Calculated properties

Formula; System; Functional; Remark; Result
amorphous SiO2 surface with an OH density of 4.1 nm⁻²; "reaction [C2H3O2]* + Ru(dmbd)(CO)3 → [C2H3O2]Ru(dmbd)(CO)2* + CO (Ru(dmbd)(CO)3 = tricarbonyl(2,3-dimethylbutadiene)ruthenium) at a full inhibitor layer of acetic acid (bound by AcOH + OH* → C2H3O2* + H2O; 3.4 per nm²), surface cell area 1.45 nm², p = 10 Pa"; transition-state theory on rev-vdW-DF2//r²SCAN+rVV10; "not checked against measurements; an unconfirmed saddle; one patch of a glass that a learned potential made; the slab has a lower form; with estimated vibrations"; "E_a(from adsorbed state, 250 °C) in the Arrhenius rate law 1.64 eV; log10 of the forward rate constant from the adsorbed state (s⁻¹) at 250 °C -1.6; decadic logarithm of the reverse reaction rate constant, k in s⁻¹, at 250 °C 9.2; log10 of the reactive sticking coefficient at 250 °C -15.0"
amorphous Si3N4 with 4.3×10¹⁴ cm⁻² NH2 and 4.3×10¹⁴ cm⁻² NH; reaction RuO4 → RuO4* (in which the surface's Si-N bond parts), surface cell area 1.16 nm², p = 10 Pa; transition-state theory on rev-vdW-DF2//r²SCAN+rVV10; "this method missed its lab check on sticking probabilities; an electron probably moves on adsorption; an unconfirmed saddle; its edge-sharing tetrahedra may be unusually reactive; its electronic state is in doubt; one patch of a glass that a learned potential made; the slab has a lower form; with estimated vibrations"; "E_a(from adsorbed state, 250 °C) in the Arrhenius rate law 1.05 eV; log10 of the forward rate constant from the adsorbed state (s⁻¹) at 250 °C 3.6"
amorphous HfO2 surface with an OH density of 6.7 nm⁻²; "reaction [C4H4N]* + HfCp(NMe2)3 → NMe2* + [C4H4N]Hf(C5H5)(NMe2)2 (HfCp(NMe2)3 = (cyclopentadienyl)tris(dimethylamido)hafnium) at a full inhibitor layer of pyrrole (bound by pyrrole + OH* → C4H4N* + H2O; 3.3 per nm²), surface cell area 1.19 nm², p = 10 Pa"; transition-state theory on HSE06-D3(BJ)//r²SCAN+rVV10; "not checked against measurements; an unconfirmed saddle; one patch of a glass that a learned potential made; with estimated vibrations"; "E_a(from adsorbed state, 250 °C) in the Arrhenius rate law 1.33 eV; log10 of the forward rate constant from the adsorbed state (s⁻¹) at 250 °C -3.3; decadic logarithm of the reverse reaction rate constant, k in s⁻¹, at 250 °C -0.1; log10 of the reactive sticking coefficient at 250 °C -12.8"
bare TiN(100); "reaction SiH2I2 → SiH2I* + I* at a full inhibitor layer of aniline (bound by aniline → C6H6N* + ½ H2; 4.5 per nm²), 1.78 nm² cell, gas at 10 Pa"; transition-state theory on optB88-vdW//r²SCAN+rVV10; "not checked against measurements; from a constrained structure, not a true saddle; the top may be a constrained point on the way into the layer; with estimated vibrations"; "E_a(from adsorbed state, 400 °C) in the Arrhenius rate law 1.19 eV; log10 of the forward rate constant from the adsorbed state (s⁻¹) at 400 °C 4.5; decadic logarithm of the reverse reaction rate constant, k in s⁻¹, at 400 °C 10.0; log10 of the one-way (forward) rate per site in s⁻¹ at 400 °C, with no reverse reaction -5.9"
amorphous TiO2 surface with an OH density of 4.1 nm⁻²; reaction Ru(chd)(CO)3 → Ru(chd)(CO)2* + CO (Ru(chd)(CO)3 = tricarbonyl(1,3-cyclohexadiene)ruthenium), surface cell area 1.46 nm², p = 10 Pa; transition-state theory on r²SCAN+rVV10; "this method missed its lab check on sticking probabilities; a lower path may exist; one patch of a glass that a learned potential made"; "E_a(from adsorbed state, 250 °C) in the Arrhenius rate law 1.65 eV; log10 of the prefactor of the reaction from the adsorbed state in s⁻¹ at 250 °C 13.2; log10 of the forward rate constant from the adsorbed state (s⁻¹) at 250 °C -2.7; decadic logarithm of the reverse reaction rate constant, k in s⁻¹, at 250 °C 8.2; log10 of the reactive sticking coefficient at 250 °C -13.0"
clean Ru(0001); reaction Mo(MeCp)(CO)2(NO) → Mo(MeCp)(CO)(NO)* + CO* (Mo(MeCp)(CO)2(NO) = dicarbonyl(methylcyclopentadienyl)(nitrosyl)molybdenum), surface cell area 1.01 nm², p = 10 Pa; transition-state theory on optB88-vdW//r²SCAN+rVV10; "r2SCAN+rVV10 missed its lab check on sticking probabilities; a structure isn't fully relaxed"; "E_a(from adsorbed state, 250 °C) in the Arrhenius rate law 0.47 eV; log10 of the forward rate constant from the adsorbed state (s⁻¹) at 250 °C 9.1; decadic logarithm of the reverse reaction rate constant, k in s⁻¹, at 250 °C 2.8; log10 of the reactive sticking coefficient at 250 °C 0.0"
amorphous Al2O3 surface with an OH density of 7.2 nm⁻²; "reaction O-[C4H11Si]* + MoCl5 → O-MoCl4* + [C4H11Si]Cl at a full inhibitor layer of butylsilane (bound by SiH3(nBu) + H* → SiC4H11* + H2; 2.7 per nm²), surface cell area 1.11 nm², p = 10 Pa"; transition-state theory on rev-vdW-DF2//r²SCAN+rVV10; "not checked against measurements; an unconfirmed saddle; one patch of a glass that a learned potential made; the slab has a lower form; with estimated vibrations"; "E_a(from adsorbed state, 400 °C) in the Arrhenius rate law 0.65 eV; log10 of the forward rate constant from the adsorbed state (s⁻¹) at 400 °C 8.3; decadic logarithm of the reverse reaction rate constant, k in s⁻¹, at 400 °C 8.4; log10 of the reactive sticking coefficient at 400 °C -4.4"
clean W(110); "reaction Ru(tmm)(CO)3 → C7H5O3Ru* + H* (by C-H scission; Ru(tmm)(CO)3 = tricarbonyl(trimethylenemethane)ruthenium) at a full inhibitor layer of butylphosphonic acid (bound by BuPO3H2 → PC4H10O3* + ½ H2; 5.4 per nm²), less one molecule per cell,, surface cell area 1.48 nm², p = 10 Pa"; transition-state theory on optB88-vdW//r²SCAN+rVV10; "not checked against measurements; an unconfirmed saddle; the reference layer relaxed to a lower form; with estimated vibrations"; "E_a(from adsorbed state, 250 °C) in the Arrhenius rate law 1.76 eV; log10 of the forward rate constant from the adsorbed state (s⁻¹) at 250 °C -6.6; decadic logarithm of the reverse reaction rate constant, k in s⁻¹, at 250 °C 11.1; log10 of the reactive sticking coefficient at 250 °C -19.6"